{"formula": "Pd3Ag2Al", "sg": "C2/m", "case": "neutral Ag vacancy (site 3 of 3), 36-atom cell, from the pure elements", "xc": "DFT (LDA)", "remark": "doubtful: it includes the strain energy of another functional's geometry", "formation energy [eV]": 1.91}
{"formula": "HfMoN3Zr", "sg": "#187", "case": "neutral vacancy on the N sublattice (V_N) (next to 3 Hf and 3 Zr), 48-atom cell", "xc": "DFT-HSE06", "DOS near E_F (about ±0.4 eV) [states/eV per atom]": 0.403}
{"formula": "Ag2GaInSr", "sg": "#44", "case": "(010) face, 4.5 Å film", "xc": "vdW-DF-C09", "remark": "doubtful: it includes the strain energy of another functional's geometry", "specific surface energy [J/m²]": 1.03}
{"formula": "As2Cu5SbSe8", "sg": "#1", "case": "close pair", "xc": "optPBE-vdW", "DOS near E_F (about ±0.4 eV) [states/eV per atom]": 0.430}
{"formula": "CoPt2Ni4", "sg": "R3m", "case": "(11-20) surface, 3.9 Å film", "xc": "DFT-r2SCAN", "work function Φ [eV]": 4.66}
{"formula": "Co2Mn5", "sg": "#15", "case": "(100) face, 10.7 Å film", "xc": "DFT-PBEsol", "remark": "doubtful", "magnetic moment [Bohr magnetons per atom]": 0.15}
{"formula": "CuGaSe3Zn", "sg": "#8", "case": "(010) face, 5.9 Å film", "xc": "DFT-PBEsol", "specific surface energy [J/m²]": 0.43}
{"formula": "FePd2Ni6", "sg": "C2/m", "case": "(100) surface, 10.2 Å film", "xc": "rev-vdW-DF2", "remark": "doubtful: it includes the strain energy of another functional's geometry", "specific surface energy [J/m²]": 2.61}
{"formula": "Y2Pd4ZnSi3", "sg": "P-4m2", "case": "Ag substituting for Zn, 1 in 4", "xc": "DFT-HSE06", "remark": "doubtful: it includes the strain energy of another functional's geometry", "substitution energy [eV]": 1.13}
{"formula": "CuLaPdY", "sg": "#216", "case": "(110) face, 5.0 Å film", "xc": "DFT-r2SCAN", "DOS near E_F (about ±0.2 eV) [states/eV per atom]": 0.906}
{"formula": "Bi2CoTi4", "sg": "#15", "xc": "DFT-r2SCAN", "DOS near E_F (about ±0.4 eV) [states/eV per atom]": 0.877}
{"formula": "AgCa2NRh", "sg": "#123", "case": "Ca-site Zr (Zr_Ca), 1 in 12", "xc": "DFT-PBEsol", "DOS near E_F (about ±0.4 eV) [states/eV per atom]": 0.403}
{"formula": "Sc4InN3", "sg": "P63/mmc", "case": "Ta substituting for Sc (3-fold site), 1 in 24", "xc": "DFT-HSE06", "DOS near E_F (about ±0.4 eV) [states/eV per atom]": 0.204}
{"formula": "ordered SnTe0.125S0.875", "sg": "#8", "xc": "rev-vdW-DF2", "calculated VBM–CBM gap [eV]": 0.64}
{"formula": "NiTiZr2", "sg": "#99", "xc": "MACE-MPA-0 (machine-learned potential)", "atomic volume [Å³/atom]": 18.2}
{"formula": "AgIrMoW", "sg": "#25", "case": "(010) face, 15.7 Å film", "xc": "DFT-PBEsol", "DOS near E_F (about ±0.2 eV) [states/eV per atom]": 0.799}